Computed values

Calculations on Cl3O3Ta2 in Cmmm (gap: HSE06, wavelength: 605, thickness: 500) with r2SCAN with independent particles and HSE06's gap yield an absorption coefficient at 605 nm of 0.40 per μm, a limiting solar efficiency of a film 500 nm thick of 1.4 % and an electronic permittivity by independent particles of 3.78.